{"compound": "amorphous-phase Si₂N₂O", "system": "reaction Si-N + CH3OH → Si-OCH3 + H-N of one molecule with one Si-N bond, at one 1.74 Å bond picked for a low product, with the attacked Si bonded to 1 O and 3 N, and the leaving N to 3 Si at angles of 115° and 121° to the bond, in the product", "method": "r²SCAN+rVV10", "remark": "a learned potential made the glass; the attacked bond doesn't fully break", "Bader charge on the attacked Si atom [e]": 3.16, "net atomic charge of the leaving N from Bader analysis [e]": -2.02, "partial charge (Bader) on the molecule's O [e]": -1.43, "Bader charge on the transferred H atom [e]": 0.48}
{"compound": "cubic cobalt (Co)", "space_group": "Fm3̄m", "system": "isolated [111] wire in vacuum, 0.47 nm in diameter,, 10 atoms in one repeat length", "method": "RPBE on rescaled PBEsol geometries", "remark": "partly reconstructed from the ideal cut; a lower magnetic state may have been missed", "maximum atomic magnetic moment [μB]": 1.93, "algebraically smallest magnetic moment on any atom (largest moment defined as positive) [μB]": 1.86, "net magnetic moment per 10-atom cell (sum of atomic moments) [μB]": 19.00}
{"compound": "gas-phase dissociative electron attachment e⁻ + Hf(NHMe)(NMe2)3 → Hf(NHMe)(NMe2)2 + NMe2⁻", "method": "B2GP-PLYP-D3(BJ)//ωB97X-D3(BJ)", "remark": "not checked against measurements", "minimum energy thermochemically required for the reaction at 0 K [eV]": 3.69}
{"compound": "the reaction Ir(C2H4)2(Cp)* + O* → Ir(cyclo[CCHCHCHCH])(C2H4)2* + OH* on Ir(100)", "method": "optB88-vdW//rev-vdW-DF2", "remark": "this method puts whole depositions too far uphill; an adsorbate's ring lies on the surface, and has nearly left its metal", "reaction energy for separately adsorbed reactants and products [eV]": -3.36}
{"compound": "monoclinic HfO2", "space_group": "P21/c", "system": "As on O's site, threefold O site, charge +5, As relaxed off the site, like an interstitial beside a vacancy", "method": "DFT-r2SCAN", "on-site spring constant k_min of arsenic in the most compliant direction [eV/Å²]": 17.7, "intermediate principal value of the onsite force-constant tensor Φ_ii of the arsenic atom [eV/Å²]": 24.1, "As self-force constant along the stiffest principal axis [eV/Å²]": 36.6}
{"compound": "the aqueous oxidation of the Si-Si bond of Si(SiH3)(OH)2-SiH3 (a cluster model of silicon) by HOCl", "system": "3 further explicit waters, etchant at 1 mol/L, one-step oxidation", "method": "ωB97M-V/C-PCM//B3LYP-D4", "remark": "this method missed its lab check", "Gibbs free energy of the reactant complex relative to the separated reactants at 25 °C [kJ mol⁻¹]": 22.2, "Gibbs energy of the transition state relative to the separated reactants (2 Si-O bonds form, Si-Si breaks, O-Cl breaks and 2 H transfers, 25 °C) [kJ/mol]": 84.1, "relative Gibbs energy of the post-reaction complex (25 °C, separated reactants as zero) [kJ mol⁻¹]": -464.0}
{"compound": "cubic indium aluminum phosphide InAl₃P₄", "space_group": "P4̄3m", "system": "Fe_In, alloy with ordered site occupancies, growth conditions best suited to forming the defect, μ_Fe − μ_Fe(elemental) = -0.14 eV, μ_In − μ_In(elemental) = 0 eV", "method": "r²SCAN with HSE06 band edges", "remark": "not converged with the cell's size; not checked against measurements", "energy of formation for net charge +1 with the electron chemical potential at the VBM [eV]": 1.47}
{"compound": "BF₃ on GaN(0001) terminated by a 3:1 mix of OH and H₂O on the top Ga atoms", "system": "not dissociated, surface concentration 0.95E14 cm-2", "method": "ωB97M-V//r²SCAN+rVV10", "remark": "not checked against measurements; the slab has an unscreened polarization field; the surface is metastable, as it has a lower form", "ΔE_ads (negative means binding) [eV]": -1.34}
{"compound": "first intermediate in the aqueous cleavage of the Si-Si bond of Si(OH)3-SiH2F (a cluster model of silicon) by HF", "system": "3 further explicit waters, etchant at 1 mol/L, associative path; at this point: adduct", "method": "ωB97M-V/SMD//B3LYP-D4", "Si–Si(leaving group) Wiberg bond index": 0.85, "partial charge on the central Si from IAO population analysis [e]": 1.54, "IAO charge on the leaving Si [e]": 0.78, "Wiberg bond index of the newly formed Si–F bond": 0.43}
{"compound": "amorphous oxide of In and Zn in the atomic ratio 1:2", "system": "O atom (bonded to 2 In and 1 Zn; 3.76 Å from the defect) at an O vacancy holding two H (charge 0; as two H on metals; the missing O was bonded to 2 In and 2 Zn; nearest metals In at 2.1 Å, Zn at 2.2 Å, Zn at 2.4 Å, In at 2.8 Å and Zn at 3.0 Å)", "method": "HSE06 on r²SCAN geometries", "remark": "such values missed their lab check; a learned potential made the glass; includes a lasting rearrangement of the glass", "¹⁷O NMR quadrupolar coupling parameter C_Q [MHz]": 3.56}
{"compound": "free-standing HfO₂ slab (parent phase: polar orthorhombic Pca21, orientation: (111), cation layers: 6)", "system": "polar axis c, with 1 × (OH⁻ added on the positive face and H⁺ added on the negative face), doped with 1 Si for Hf per 45 Å² cell, dopants in the outermost cation layer at the polarization's negative face", "method": "LDA on r²SCAN+rVV10 geometries", "remark": "not checked against measurements; includes a lasting rearrangement of the host; sensitive to the arrangement of H", "doping-induced change in the vacuum level difference (positive polar surface minus negative polar surface) [eV]": -0.88}
{"compound": "β-ZrF₄(100) with one added ZrF₄ unit", "system": "reaction Zr* + 4 F* + HCOOH(g) → ZrF3(HCOO)(g) + HF(g) at the added Zr atom (originally bonded to 6 F), lateral cell area of 1.54 nm²", "method": "HSE06-D3(BJ)//r²SCAN+rVV10", "remark": "r2SCAN+rVV10 missed its lab check on which materials etch", "overall energy of reaction per atom etched [eV]": 1.87}